Q: What does rev-vdW-DF2 give for SiH$_{2}$OCH$_{3}$ adsorbed on the Si-terminated TaSi$_{2}$(10-12) surface (remark: the surface itself rearranges)?
A: The net Bader charge on the adsorbate is -0.75 e, the work function change on adsorption (one adsorbate per 1.53 nm²) is -0.52 eV and the highest harmonic wavenumber of the adsorbate is 3055 cm-1.

Task: estimate the hybrid DFT (HSE06) result for tungsten at the hafnium position (WHf) in monoclinic hafnium oxide in P2$_{1}$/c, no. 14 (charge -2, spin 1, about C1 symmetry, nucleus: Hf with 7 O at 2.04 to 2.25 Å, 3.45 Å from the atom with the most spin) (remark: hardly checked against measurements for such a metal; this charge is never the stable one; the isotropic part lacks core polarization).
Answer: principal ¹⁷⁷Hf hyperfine value (smallest in size) 12.2 MHz, principal ¹⁷⁷Hf hyperfine value (middle in size) 12.7 MHz and principal ¹⁷⁷Hf hyperfine value (largest in size) 13.3 MHz

Q: What does ωB97M-V/C-PCM//B3LYP-D4 give for TaO(OH)$_{2}$–OTaO(OH)$_{2}$ + H2O (aqueous Ta–O cleavage assisted by NH$_{3}$, Ta$_{2}$O$_{5}$ cluster model) (hydrolysis reaction, 3 additional explicit waters, etchant concentration 1 mol/L) (remark: this method missed its lab check; includes the metal's uptake of water; the metal may hold too few waters; forms with a further bridge, which can be much lower, were left out)?
A: The Gibbs energy of the reactant complex relative to the separated reactants (25 °C) is -131.9 kJ/mol and the Gibbs energy of the product complex relative to the separated reactants (25 °C) is -29.7 kJ/mol.

Q: What does HISS give for interstitial H near the a-HfO$_{2}$/a-InGa$_{3}$Zn$_{2}$O$_{8}$ interface (d = 0.2 Å from interface 1 into a-InGa$_{3}$Zn$_{2}$O$_{8}$, bonding: 1 O (q = +1), 1 Hf + 1 Zn (q = -1)) (remark: one site in one model; the same calculation in HSE06 missed its lab check)?
A: The effective correlation energy U (charge 0) is -3.83 eV.

Q: What does DFT (r2SCAN) give for an In atom (neighbours O at 2.08, 2.11, 2.12, 2.16 and 2.17 Å; nearest metal Ga at 3.16 Å; 4.88 Å from the defect) at an O vacancy holding one H (charge 0; as H on metal; the missing O was bonded to 1 In and 2 Zn; nearest metals Zn at 1.8 Å, Zn at 1.8 Å, In at 2.6 Å, Ga at 3.3 Å and Ga at 3.7 Å) in amorphous In-Ga-Zn oxide (In:Ga:Zn = 1:2:1) (remark: a learned potential made the glass; this form is never the stable one in HSE06)?
A: The net s spin on the atom (in its PAW sphere) is 0.002 electrons, the net p spin on the atom (in its PAW sphere) is 0.002 electrons and the net d spin on the atom (in its PAW sphere) is 0.001 electrons.

Task: estimate the HSE06 (relaxed in HSE06) result for an O vacancy binding two H atoms in amorphous In-Ga-Zn-O (In:Ga:Zn = 2:1:1) (remark: a learned potential made the glass; not checked against measurements; the RPA puts such levels lower in energy).
Answer: standard deviation over sites of the transition level (+2/0) 0.19 eV and standard deviation over sites of the transition level (+2/0, after any downhill hop at each charge) 0.25 eV

Task: estimate the r2SCAN+rVV10 result for one Al atom adsorbed on 6% biaxially tensile-strained free-standing monolayer h-BN with a single B vacancy (remark: this method missed its lab check).
Answer: binding energy (at its deepest site, against the free atom, positive if bound) 12.11 eV, energy relative to bulk Al (at its deepest site) -8.38 eV and energy relative to an adatom on the pristine sheet (at its deepest site) -11.60 eV

Q: What does r2SCAN+rVV10 give for the reaction HfCpCl3 → C5H4Cl3Hf* + H* (by C-H scission; HfCpCl3 = trichloro(cyclopentadienyl)hafnium) at a full inhibitor layer of butanethiol (bound by BuSH → C4H9S* + ½ H2; 5.7 per nm²), less one molecule per cell, on bare Ru(0001) (1.57 nm² cell) (remark: not checked against measurements; an unconfirmed saddle)?
A: The transition-state energy (relative to the separated reactants) is 0.56 eV, the activation barrier (from the adsorbed state) is 1.14 eV and the shift of the transition-state energy by the inhibitor (inhibited less uninhibited surface, each at its best site) is 3.07 eV.